DFT results

Task: estimate the transition-state theory on optB88-vdW//r2SCAN+rVV10 result for the reaction Ru(EtCp)2 → C14H17Ru* + H* (by C-H scission; Ru(EtCp)2 = bis(ethylcyclopentadienyl)ruthenium) at a full inhibitor layer of thiophene (bound by thiophene → C4H4S*; 2.5 per nm²), less one molecule per cell, on bare Ru(0001) surface (A = 1.57 nm², P = 10 Pa) (remark: not checked against measurements; an unconfirmed saddle; with estimated vibrations).
Answer: Arrhenius activation energy of the surface reaction starting from the adsorbed state at 250 °C 0.65 eV, log10(k/s⁻¹) from the adsorbed state at 250 °C 6.5, log10 of the reverse rate constant in s⁻¹ at 250 °C 10.0 and lg of the reactive collision probability at the surface at 250 °C -0.5

Task: estimate the transition-state theory on optB88-vdW//r2SCAN+rVV10 result for the reaction WOCl4 → WOCl3* + Cl* on clean TiN(100) surface (A = 1.16 nm², P = 10 Pa) (remark: r2SCAN+rVV10 missed its lab check on sticking probabilities).
Answer: Arrhenius activation energy of the surface reaction starting from the adsorbed state at 250 °C 0.69 eV, log10(k/s⁻¹) from the adsorbed state at 250 °C 6.1, log10 of the reverse rate constant in s⁻¹ at 250 °C 5.5 and log10(r$_{fwd}$ / s⁻¹) per site at 250 °C, reverse reaction neglected 4.1

Task: estimate the transition-state theory on HSE06-D3(BJ)//r2SCAN+rVV10 result for the reaction O-H* + MoO2Cl2 → O-MoO2Cl* + HCl at a full inhibitor layer of benzotriazole (bound by benzotriazole + OH* → C6H4N3* + H2O; 2.1 per nm²), less one molecule per cell, on OH-terminated amorphous SiO$_{2}$ (4.1 OH nm⁻²) (A = 1.45 nm², P = 10 Pa) (remark: not checked against measurements; one patch of a glass that a learned potential made; the reference layer relaxed to a lower form; the slab has a lower form; with estimated vibrations).
Answer: Arrhenius activation energy of the surface reaction starting from the adsorbed state at 400 °C 1.03 eV, log10(k/s⁻¹) from the adsorbed state at 400 °C 5.5, log10 of the reverse rate constant in s⁻¹ at 400 °C 10.0, E$_{a}$,des of the gaseous product at 400 °C (Arrhenius) 0.31 eV, log10 k$_{des}$ (k$_{des}$ in s⁻¹) for the gaseous product at 400 °C 13.0 and lg of the reactive collision probability at the surface at 400 °C -5.8

Task: estimate the transition-state theory on optB88-vdW//r2SCAN+rVV10 result for the reaction Mo(CO)6 → Mo(CO)5* + CO on OH-terminated amorphous HfO$_{2}$ (6.7 OH nm⁻²) (A = 1.19 nm², P = 10 Pa) (remark: r2SCAN+rVV10 missed its lab check on sticking probabilities; one patch of a glass that a learned potential made).
Answer: Arrhenius activation energy of the surface reaction starting from the adsorbed state at 250 °C 1.08 eV, log10(k/s⁻¹) from the adsorbed state at 250 °C 2.4, log10 of the reverse rate constant in s⁻¹ at 250 °C 7.8 and lg of the reactive collision probability at the surface at 250 °C -7.5

Q: What does transition-state theory on HSE06-D3(BJ)//r2SCAN+rVV10 give for the reaction N-H* + MoO2Cl2 → N-MoO2Cl* + HCl at a full inhibitor layer of HCOOH (bound by HCOOH + NH2* → CHO2* + NH3; 4.3 per nm²), less one molecule per cell, on a-Si$_{3}$N$_{4}$ slab terminated by NH$_{2}$ (4.3 nm⁻²) and NH (4.3 nm⁻²) (A = 1.16 nm², P = 10 Pa) (remark: not checked against measurements; its edge-sharing tetrahedra may be unusually reactive; one patch of a glass that a learned potential made; the slab has a lower form; with estimated vibrations)?
A: The Arrhenius activation energy of the surface reaction starting from the adsorbed state at 400 °C is 1.18 eV, the log10(k/s⁻¹) from the adsorbed state at 400 °C is 4.4, the log10 of the reverse rate constant in s⁻¹ at 400 °C is 7.0, the E$_{a}$,des of the gaseous product at 400 °C (Arrhenius) is 0.43 eV, the log10 k$_{des}$ (k$_{des}$ in s⁻¹) for the gaseous product at 400 °C is 11.5 and the lg of the reactive collision probability at the surface at 400 °C is -3.2.

Q: What does transition-state theory on rev-vdW-DF2//r2SCAN+rVV10 give for the reaction WOCl4 → WOCl3* + Cl* at a full inhibitor layer of butanethiol (bound by BuSH → C4H9* + S* + ½ H2; 2.7 per nm²) on bare W(110) (1.48 nm² cell, gas at 10 Pa) (remark: not checked against measurements; an unconfirmed saddle; each molecule is taken to wait as the bound ion; the adsorbed precursor is ionized, so this holds only at about one per cell; the inhibitors move aside, over an unknown barrier; the top may be a constrained point on the way into the layer; with estimated vibrations)?
A: The Arrhenius activation energy of the surface reaction starting from the adsorbed state at 400 °C is 0.67 eV, the log10(k/s⁻¹) from the adsorbed state at 400 °C is 7.2 and the log10(r$_{fwd}$ / s⁻¹) per site at 400 °C, reverse reaction neglected is 3.5.

Task: estimate the transition-state theory on r2SCAN+rVV10 result for the reaction [C6H6N]* + Hf(OiPr)4 → OiPr* + [C6H6N]Hf(OiPr)3 (Hf(OiPr)4 = tetraisopropoxohafnium) at a full inhibitor layer of aniline (bound by aniline → C6H6N* + ½ H2; 5.4 per nm²) on bare Cu(111) (1.48 nm² cell, gas at 10 Pa) (remark: not checked against measurements; a surface atom is drawn up, over an unknown barrier; an inhibitor lifts off the surface, over an unknown barrier; an unconfirmed saddle; with estimated vibrations).
Answer: Arrhenius activation energy of the surface reaction starting from the adsorbed state at 250 °C 2.21 eV, log₁₀ of the Arrhenius prefactor for the surface reaction starting from the adsorbed state, in s⁻¹, at 250 °C 11.9, log10(k/s⁻¹) from the adsorbed state at 250 °C -9.3, log10 of the reverse rate constant in s⁻¹ at 250 °C 9.2 and lg of the reactive collision probability at the surface at 250 °C -27.2

Task: estimate the transition-state theory on HSE06-D3(BJ)//r2SCAN+rVV10 result for the reaction O-H* + MoCl5 → O-MoCl4* + HCl at a full inhibitor layer of methanesulfonic acid (bound by MeSO3H + OH* → CH3SO3* + H2O; 3.6 per nm²), less one molecule per cell, on OH-terminated amorphous Al$_{2}$O$_{3}$ (7.2 OH nm⁻²) (A = 1.11 nm², P = 10 Pa) (remark: not checked against measurements; one patch of a glass that a learned potential made; the slab has a lower form; with estimated vibrations).
Answer: Arrhenius activation energy of the surface reaction starting from the adsorbed state at 400 °C 0.82 eV, log10(k/s⁻¹) from the adsorbed state at 400 °C 7.1 and lg of the reactive collision probability at the surface at 400 °C -1.8